Calculated properties

When a Ga atom (bonded to 4 O at 1.82 to 1.93 Å) in amorphous In-Ga-Zn oxide (In:Ga:Zn = 1:4:1) (defect-free, quenched sample 1) is calculated with HSE06 on r²SCAN geometries (remark: such values missed their lab check; a learned potential made the glass), the C_Q(⁷¹Ga) is 10.6 MHz.
When interstitial boron at the (210)[001] Σ5 symmetric tilt grain boundary of L1₂ Al3Sc (most stable interstitial site, solute coverage of 1 atom per 1.12 nm²) is calculated with r²SCAN (remark: not checked against measurements), the segregation energy relative to an interstitial site in bulk Al3Sc (negative = favourable) is -0.89 eV.
We ran harmonic transition-state theory on rev-vdW-DF2 on the reaction TiCp(NH)Cl* → Ti(HCl)CpN* on N/Ti-terminated TiN(100) (remark: this method missed its lab check on barriers; probably too high; only an estimate, as no saddle converged) and found that its decadic logarithm of the forward rate coefficient in s⁻¹ at 200 °C is -51.3, its decadic logarithm of the forward rate coefficient in s⁻¹ at 300 °C is -39.4 and its decadic logarithm of the forward rate coefficient in s⁻¹ at 400 °C is -30.9.
When the reaction In (adatom) + Si (top layer) → In (top layer) + Si (adatom) (an adatom's exchange into the top layer) on clean strained Si(001)-(2×1), ε∥ = −1.5% (A = 2.29 nm² per surface cell) is calculated with r²SCAN+rVV10 (remark: not checked against measurements), the barrier height is 1.76 eV and the backward reaction barrier is 0.79 eV.
When the gas-phase dissociative electron attachment e⁻ + MoCp2(OH)2 → MoCp(OH)2 + Cp⁻ is calculated with r²SCAN-D4//ωB97X-D3(BJ) (remark: not checked against measurements; a ground state's spin is unsure), the thermodynamic energy threshold E_thr at 0 K is 0.72 eV.
When C on O's site next to interstitial Cu in α-quartz SiO2 [P3221] (charge 0, spin 1/2, about C1 symmetry, nucleus: Si with 3 O at 1.63 to 1.65 Å and 1 C at 1.76 Å, 1.76 Å from the atom with the most spin, mean of 2 alike) is calculated with DD-PBE0 on HSE06 geometries (remark: the isotropic part lacks core polarization), the isotropic hyperfine constant a(²⁹Si) is 42.2 MHz and the b(²⁹Si) (A∥ = a + 2b) is -2.94 MHz.
When a Zn atom (bonded to 4 O; 2.70 Å from the defect) at an O vacancy holding one H (charge +1; as H on metal; the missing O was bonded to 1 In, 2 Ga and 1 Zn; nearest metals Ga at 1.7 Å, In at 2.5 Å, Ga at 2.6 Å, Zn at 2.7 Å and Ga at 3.4 Å) in low-density amorphous structure of InGaZnO4 at 5.53 grams per cubic centimetre is calculated with HSE06 on r²SCAN geometries (remark: such values missed their lab check; a learned potential made the glass), the zinc-67 quadrupolar coupling C_Q is -37.3 MHz.
We ran LDA on wurtzite AlN ((0001) film at -1% biaxial strain) (remark: not checked against measurements) and found that its a-axis lattice constant is 3.057 Å and its lattice constant c is 4.973 Å.
When interstitial O next to interstitial O in diamond-cubic Ge [Fd-3m] (at the measured lattice, charge 0, Cs symmetry, local vibrational mode: the 3rd highest of 4, shared by the defect's O and O) is calculated with r²SCAN, the mode kinetic energy fraction on one of the two defect O atoms is 0.46, the E_kin(atom)/E_kin(mode) for the other of the two O atoms in the defect is 0.29, the mode KE fraction on one Ge (1.77 Å from defect O) is 0.14, the higher of the kinetic energy distribution (KED) fractions for the 2 germanium atoms 1.80 Å from the defect's oxygen is 0.07, the lower of the kinetic energy distribution (KED) fractions for the 2 germanium atoms 1.80 Å from the defect's oxygen is 0.04 and the angle between ⟨111⟩ and the displacement of one of the two O atoms in the defect is 9 degrees.
When off-center Cl on Ta's site in TaSi2 [P6_222] is calculated with r²SCAN (remark: not checked against measurements), the formation energy relative to the most stable Cl site in the extreme Ta-rich limit, where a native defect has zero formation energy is 4.92 eV, the formation energy relative to the most stable Cl site in the extreme Si-rich limit, where a native defect has zero formation energy is 0.00 eV and the formation energy above that of the most favorable Cl site, for chemical potentials at the middle of their allowed range is 1.80 eV.
When MoCl5 adsorbed on a full inhibitor layer of N,N-dimethylaniline (bound by PhNMe2 → C8H10N* + ½ H2; 2.0 per nm²), less one molecule per cell, on bare W(110) surface (lateral cell area 1.48 nm², under 10 Pa of gas) is calculated with transition-state theory on rev-vdW-DF2//r²SCAN+rVV10 (remark: not checked against measurements; with estimated vibrations), the log10 of the equilibrium fractional coverage by the intact molecule at 400 °C, ignoring reactions is 0.0.
We ran r²SCAN+rVV10 on the reaction O-H* + HfCl4 → O-HfCl3* + HCl at a full inhibitor layer of hexanethiol (bound by HexSH + OH* → C6H13S* + H2O; 4.2 per nm²), less one molecule per cell, on a-HfO2 (6.7 OH/nm²) (A = 1.19 nm² per cell) (remark: an unconfirmed saddle; one patch of a glass that a learned potential made) and found that its Bader net atomic charge of the reacting O at the saddle point is -1.35 e, its Bader net atomic charge of the reacting H at the saddle point is 0.59 e, its Bader net atomic charge of the reacting Hf at the saddle point is 2.41 e and its Bader net atomic charge of the reacting Cl at the saddle point is -0.66 e.
When gaseous Hf(NMe2)3(OH)⁻ (doublet, anion of: tris(dimethylamido)(hydroxo)hafnium) is calculated with ωB97X-D3(BJ) (remark: more diffuse functions might bind the anion more; the ion is at best metastable), the maximum bond angle θ(N-Hf-O) is 152 degrees.
We ran PBEsol on wurtzite AlN with Ca on 8.33% of the cation sites and Zr on 8.33% of the cation sites ((0001) film at +2% biaxial strain, one quasi-random Al40Ca4Zr4N48 cell) (remark: the same calculation in HSE06 missed its lab check) and found that its calculated bandgap energy (counting any defect levels) is 2.24 eV.
When an isolated pair of neutral B and Na atoms (lowest electronic state found, relative to the separate atoms) is calculated with scalar-relativistic ωB97M-V (remark: not checked against measurements), the interatomic potential energy U(r) at r = 0.05 Å is 11365.1 eV, the interatomic potential energy U(r) at r = 0.07 Å is 7280.7 eV, the interatomic potential energy U(r) at r = 0.1 Å is 4361.5 eV, the interatomic potential energy U(r) at r = 0.125 Å is 3070.2 eV, the interatomic potential energy U(r) at r = 0.15 Å is 2257.7 eV and the interatomic potential energy U(r) at r = 0.2 Å is 1343.9 eV.
We ran r²SCAN+rVV10 on HfO2 in the polar orthorhombic Pca2_1 structure with Ce replacing 12.5% of the cations, the dopants filling adjacent (001) cation planes of the polar phase in turn (unclamped Hf28Ce4O64 supercell, homogeneous polarization inversion via centrosymmetric Pbcm, O shifting across the cation planes) and found that its cell volume per cation at the saddle point is 33.27 Å^3 and its calculated bandgap energy (at the transition state) is 2.36 eV.
We ran scalar-relativistic LDA on an isolated neutral Ti–Tc atom pair (head-on approach along the lowest potential curve found, at the stated c.m. energy) (remark: not checked against measurements) and found that its minimum approach distance at an energy of 1000 eV is 0.582 Å and its minimum approach distance at an energy of 3000 eV is 0.401 Å.
We ran harmonic transition-state theory on r²SCAN+rVV10//rev-vdW-DF2 on the surface reaction CHCH(O)CHC(ads) + O(ads) → CCHCH(C)O(ads) + OH(ads) on Ru(0001) (remark: the same calculation in rev-vdW-DF2 missed its lab check on barriers) and found that its log10 k_fwd (s⁻¹ per site, unit coverages) at 200 °C is -3.6, its log10 k_fwd (s⁻¹ per site, unit coverages) at 300 °C is -0.6, its log10 k_fwd (s⁻¹ per site, unit coverages) at 400 °C is 1.5 and its log10(k_rev/s⁻¹) at 300 °C, per site at unit coverages is 3.0.
When the reaction GaCl3(g) → GaCl2* + Cl* (dissociative adsorption; GaCl2 goes to the Ga atom and Cl to the As atom) at a threefold atom at the trench's edge and the dimer atom that it bears (bare Ga and bare As) on adsorbate-free GaAs(001)-β2(2×4) (A = 2.55 nm² per surface cell) is calculated with rev-vdW-DF2//r²SCAN+rVV10 (remark: r2SCAN+rVV10 missed its lab check on barriers; one fragment hasn't reached its own site), the activation energy with respect to the adsorbed reactant is 1.49 eV and the apparent activation energy (TS relative to the separated reactants) is 0.08 eV.
When a 3-atom Cu cluster on bare GaN(10-10) (lowest form found, unreacted with the surface) is calculated with rev-vdW-DF2 (remark: the same calculation in r2SCAN+rVV10 missed its lab check), the island binding energy per atom with respect to well-separated adatoms (> 0 if bound) is 0.53 eV, the single-atom removal energy, referenced to an isolated adatom on the surface is 0.79 eV, the energy per atom above the bulk-metal reference is 0.88 eV and the cluster binding energy per atom with respect to atoms in vacuum (> 0 if bound) is 2.72 eV.
We ran HSE06 on r²SCAN geometries on an In atom (with a share of the trapped electrons; neighbours O at 2.05, 2.18, 2.23 and 2.25 Å; nearest metal In at 2.88 Å; 5.35 Å from the defect) at interstitial H (charge -1; as a hydroxyl; nearest metals Zn at 2.3 Å, Zn at 2.5 Å, In at 2.8 Å, In at 2.8 Å and Zn at 2.9 Å) in amorphous In-Ga-Zn oxide (In:Ga:Zn = 3:1:2) (remark: such values missed their lab check, which had only other elements; a learned potential made the glass; it may ionize in a larger cell; metals trap two of the electrons, and in HSE06 such forms are almost never as stable as charge +1; the sign means little, as η is near 1) and found that its indium-115 quadrupolar coupling C_Q is -259 MHz and its quadrupolar asymmetry parameter ηQ is 0.87.
When the 18 Ga atoms in amorphous mixed oxide of indium, gallium and zinc in the atomic proportions 1:1:2 (non-defective cell, melt-quench realization 4) is calculated with r²SCAN (remark: not checked against measurements; a learned potential made the glass), the mean Ga 1s core-level binding-energy shift in the initial-state approximation for the 15 sites bonded to 4 O, with respect to the mean of all Ga sites is -0.01 eV and the mean Ga 1s core-level binding-energy shift in the initial-state approximation for the 3 sites bonded to 5 O, with respect to the mean of all Ga sites is 0.05 eV.
We ran HISS on near-interfacial V_O defect with one H atom added, a-SiO2 on a-InGaZnO4, model #2 (at a depth of 0.5 Å in amorphous InGaZnO4 from interface 1) (remark: one site in one model; the passivant doesn't stay bonded at the defect; includes a wider rearrangement of the stack; the same calculation in HSE06 missed its lab check) and found that its ε(+3/+1) − E_VBM, a-InGaZnO4 is 3.03 eV.
When cyclo[C(CH3)CH2CH2CH2CH2] adsorbed on Rh(211) is calculated with rev-vdW-DF2, the sum of net atomic Bader charges over the adsorbate is 0.03 e, the work-function difference between the surface with and without the adsorbate, one adsorbate per 1.07 nm² is -0.97 eV and the ω_max of the adsorbate (harmonic) is 3003 cm⁻¹.
When an In atom (bonded to 6 O; 2.61 Å from the defect) at an O vacancy (charge 0; the missing O was bonded to 2 In and 2 Zn; nearest metals Zn at 1.6 Å, Zn at 1.7 Å, In at 1.9 Å, In at 2.6 Å and Ga at 3.4 Å) in amorphous mixed oxide of indium, gallium and zinc in the atomic proportions 2:1:2 is calculated with r²SCAN (remark: not checked against measurements; a learned potential made the glass; with the core hole its sign may differ), the In 1s binding energy shift without final-state effects, relative to the In average in the defect-free film is 0.20 eV and the initial-state ΔBE(In 1s) vs. the same atom without the defect is 0.20 eV.
We ran ωB97M-V//r²SCAN+rVV10 on SiMe3Cl adsorbed on Si(100)-(2×1), with one Cl on each dimer atom (0.85 intact molecules per nm²) (remark: not checked against measurements) and found that its adsorption energy (negative if bound) is -0.34 eV.
We ran PBE0-D3(BJ)//ωB97X-D3(BJ) on the gas-phase dissociative electron attachment e⁻ + SiBr(NMe2)3 → Si(NMe2)3 + Br⁻ (remark: not checked against measurements) and found that its thermodynamic energy threshold E_thr at 0 K is 1.04 eV.
When the gas-phase reaction S(OMe)2 → S(OMe) + OMe is calculated with CCSD(T)//PBE0-D3(BJ) (remark: not checked against measurements), the bond dissociation enthalpy, ΔH_298 is 268.0 kJ/mol.
When an In atom (bonded to 2 P at 2.55 Å and 2 As at 2.62 Å; 0.8 Å into the InP from the interface) in a stack of In0.5Ga0.5As grown pseudomorphically on InP(001) is calculated with HSE06 ΔSCF (remark: atoms' shifts narrowly missed their lab check; one small model of the interface; the alloy is an ordered stand-in; includes this model's interface dipole), the In 3d core-level shift with respect to the mean binding energy in the In0.5Ga0.5As interior is 0.07 eV.
When an adlayer of atomic C on Si-terminated IrSi(011) (axes b < a < c) (1.57 nm² cell) is calculated with rev-vdW-DF2, the surface work function at 0.6 adsorbates/nm² is 5.01 eV, the layer-averaged Bader charge of the adsorbates at a surface density of 0.6 nm⁻² is -1.60 e, the surface work function at 2.5 adsorbates/nm² is 5.16 eV and the layer-averaged Bader charge of the adsorbates at a surface density of 2.5 nm⁻² is -1.61 e.
When tetrakis(dimethylamido)hafnium adsorbed on a full inhibitor layer of (dimethylamino)dimethyl(octyl)silane (bound by SiMe2(nOct)(NMe2) → SiC12H28N* + ½ H2; 1.3 per nm²), less one molecule per cell, on bare Cu(111) surface (A = 1.48 nm² per cell) is calculated with transition-state theory on r²SCAN+rVV10 (remark: not checked against measurements; with estimated vibrations), the Arrhenius activation energy for molecular desorption (250 °C) is 1.47 eV, the log10 of the prefactor of molecular desorption in s⁻¹ at 250 °C is 22.3, the log10 of the molecular desorption rate constant in s⁻¹ at 150 °C is 4.8, the log10 of the molecular desorption rate constant in s⁻¹ at 250 °C is 8.1 and the log10 of the molecular desorption rate constant in s⁻¹ at 350 °C is 10.4.
We ran HSE06 on r²SCAN geometries on an O atom (bonded to 3 Ga; 2.42 Å from the defect) at an O vacancy (charge +2; the missing O was bonded to 4 Ga; nearest metals Ga at 2.1 Å, Ga at 2.1 Å, Ga at 2.1 Å, Ga at 2.2 Å and Ga at 3.3 Å) in In-Ga-O in the amorphous phase (In:Ga at. ratio 1:2) (remark: such values missed their lab check; a learned potential made the glass) and found that its ¹⁷O QCC (C_Q) is 6.76 MHz.